Computed values

Formula; Space group; Theory; Remark; Energy relative to the composition-weighted average of V5Se4 and V5S4 in their I4/m forms [meV atom⁻¹]
V5SeS3; Cm; HISS; doubtful: it includes the strain energy of another functional's geometry; 3.409
V5Se3S; Cm; HSE06; doubtful: it includes the strain energy of another functional's geometry; 4.140
V5Se2S2; C2/m; r2SCAN+rVV10; doubtful: it includes the strain energy of another functional's geometry; -3.794